Formula  Symmetry  System  Method  Volume per atom [Å³/atom]
Pt6LaSrP2  P-4m2  -  r2SCAN meta-GGA  19
Mg27Cd8PoTe36  Pm  -  HSEsol  34
FeMg11GdSi11O36  P1  -  r2SCAN meta-GGA  11
Al3Mn3O8  C2/m  -  HSE06 hybrid DFT  10
SnCs2F4  Aea2  no spin  r2SCAN meta-GGA  25
Ni11Pt20Cu4Au4Zn3  C2/m  -  r2SCAN meta-GGA  14
TaMg2N3  C2/c  -  r2SCAN meta-GGA  12
Ni3CuAl6  P3m1  -  r2SCAN meta-GGA  14
Ca3N4  P-1  -  r2SCAN meta-GGA  15
BiIn3Rh6S4  C2/c  no spin  HSE06 hybrid DFT  18
TaFe2Si  Fm-3m  -  r2SCAN meta-GGA  12
TaGaIn3Ni8Te8  P6_3/mmc  -  r2SCAN+rVV10  20
BePd6Sc2  Fm-3m  -  r2SCAN meta-GGA  15
Ta2BaO6  P-31m  -  r2SCAN meta-GGA  16
Nb3SeS3  Cm  -  r2SCAN+rVV10  18
GaSb5  P3m1  -  r2SCAN+rVV10  30